Calculated properties

We ran GGA-PBEsol on germanium atoms randomly occupying aluminum lattice sites in aluminum (Fm-3m, #225) (c = 5.8/100 per lattice site) and found that its shortest Ge–Ge distance is 3.00 angstrom, its minimum interatomic distance r_min for Ge-Al pairs is 2.77 angstrom and its shortest Al–Al distance is 2.80 angstrom. We ran GGA-PBEsol on germanium atoms randomly occupying copper lattice sites in copper (Fm-3m, #225) (c = 5.8/100 per lattice site) and found that its shortest Ge–Ge distance is 2.75 angstrom, its minimum interatomic distance r_min for Ge-Cu pairs is 2.46 angstrom and its shortest Cu–Cu distance is 2.47 angstrom.